{"compound": "Ga4Ba3", "space_group": "Immm", "method": "r2SCAN", "calculated bandgap energy [eV]": 0.0}
{"compound": "TiFeBiSrO6", "space_group": "R3", "method": "r²SCAN+U", "bulk modulus B [GPa]": 122}
{"compound": "orthorhombic VTmO3", "method": "r2SCAN", "ΔHf [eV atom⁻¹]": -3.4}
{"compound": "Ni2CaSiAs", "space_group": "I4mm", "system": "(105)-oriented surface, NSP calculation", "method": "r2SCAN", "surface energy γ [J/m²]": 1.2}
{"compound": "AlZn2CuTe4", "space_group": "I-42m", "method": "r2SCAN", "magnetic moment per atom [μ_B/atom]": 0.0}
{"compound": "AlCo3Fe2", "space_group": "P-3m1", "system": "transition: Curie", "method": "r²SCAN linear response", "linear-response mean-field estimate of the Curie point [K]": 2539, "Weiss temperature from linear-response exchange parameters [K]": 2174, "magnon bandwidth from linear-response theory [meV]": 1324, "linear-response spin-wave stiffness constant [meV Å²]": 718}
{"compound": "SnRhNb", "space_group": "F-43m", "method": "the relaxation of a second structure type (r²SCAN)", "DFT bandgap change ΔEg on going to the PbFCl-type phase [eV]": -0.88, "relative volume change on going to the PbFCl-type phase [%]": -7.6}
{"compound": "defect chalcopyrite zinc gallium telluride", "space_group": "I-4", "method": "r2SCAN", "magnetic moment per atom [μ_B/atom]": 0.0}
{"compound": "Sn2Ga2Co3", "space_group": "Immm", "method": "r2SCAN", "ΔHf [eV atom⁻¹]": 0.0}
{"compound": "AuAl", "space_group": "Pnma", "system": "(101) surface", "method": "r2SCAN", "WF [eV]": 4.8}
{"compound": "Ti3Zn2N", "space_group": "P4132", "system": "(221) surface", "method": "r2SCAN", "surface energy γ [J/m²]": 2.1}
{"compound": "AgBa2O3", "space_group": "Immm", "method": "r2SCAN", "magnetic moment per atom [μ_B/atom]": 0.0}